Simulation summary

Task: estimate the HSE06 result for Sr4Ru2O9 in P321.
Answer: theoretical least direct gap 2.76 eV